Calculated properties

NaGdTiO4 (space group Pnma, #62)
functional: r2SCAN+U
remark: the magnetic order is undecided
net magnetization: 0.00 μB/atom

Cu3Au-type Pt3Cd
functional: r²SCAN
mass density: 18.05 g cm⁻³
cohesion energy: 4.77 eV/atom
D(EF): 0.99 per eV per atom

PtSeBr (space group C2/m, #12)
functional: HSE06+D3
calculated E_gap: 1.88 eV

Lu2MgTiO6 (space group P21/c, #14)
functional: r²SCAN
ΔHf: -3.56 eV/atom

La2TiO5 (space group P21/m)
functional: HSE
calculated direct gap Eg^dir: 5.16 eV

Si2CNCl (space group Pca21, #29)
functional: a learned potential, which relaxed it where DFT didn't
volume after relaxation with a machine-learning potential only: 14.16 Å3/atom
formation energy (MLIP relaxation, no DFT): -0.896 eV/atom
ML-predicted energy above hull at the ML-relaxed geometry: 66 meV/atom

CsGdTe4 (space group P4/nbm, #125)
functional: r²SCAN
calculated E_gap: 0.52 eV

LaCoH6 (space group R-3m, #166)
functional: r²SCAN
calculated E_gap: 2.12 eV

Mn7Ga (space group Im-3m, #229)
functional: r²SCAN
max. atomic moment: 3.81 Bohr magnetons
saturation magnetization: 0.38 T
absolute DOS spin polarization at EF: 41 %

sulfur (S) (space group R-3, #148)
functional: HSE
calculated E_gap: 2.89 eV
experimental value: S (Fddd): band gap = 2.5 eV

Cs2CuInCl6 (space group R-3m)
functional: r2SCAN+rVV10
calculated E_gap: 0.67 eV

spinel cadmium chromium sulfide
functional: PBEsol+DMFT at 600 K
magnetic-ion contribution to the states at the poorer edge of that gap: 58 %

BaPd2P (space group P4/nmm, #129)
functional: r²SCAN
volume: 23.0 Å3/atom

chalcopyrite CuGaSe2 (space group I-42d)
functional: r2SCAN+rVV10
incompressibility: 73 GPa
experimental value: bulk modulus = 71 GPa (chalcopyrite)

scheelite gadolinium tantalate
functional: r²SCAN
ΔHf: -3.50 eV/atom

RbCdSb (space group P-6m2, #187)
functional: HSEsol
calculated E_gap: 0.60 eV

CuPSe4 (space group C2/c, #15)
functional: DD-r2SCANH with spin-orbit coupling
calculated E_gap: 1.51 eV

ThPdPtGe2 (space group P4/nmm, #129)
functional: GGA-PBE
calculated E_gap: 0.00 eV

KVMoO6 (space group Cm, #8)
functional: r2SCAN+rVV10
ΔHf: -2.36 eV/atom

Rb3ScNb2O8 (space group P-3m1, #164)
functional: r2SCAN+rVV10
shear modulus: 30 GPa
E-modulus: 76 GPa

FeV2O7 (space group C2/c, #15)
functional: r2SCAN+U
net magnetization: 0.00 μB/atom

Na3CuTe2 (space group Ibam)
functional: r²SCAN
calculated E_gap: 2.35 eV

YCu5S4 (space group P-1, #2), no spin
functional: GGA-PBE
volume: 17.2 Å3/atom

NaCl-type lanthanum antimonide
functional: GGA-PBE
mass density: 6.16 g cm⁻³
energy relative to the most stable decomposition products: -217 meV/atom
cohesion energy: 4.74 eV/atom
D(EF): 0.117 per eV per atom
experimental value: cohesive energy = 913 kJ/mol (heats of formation)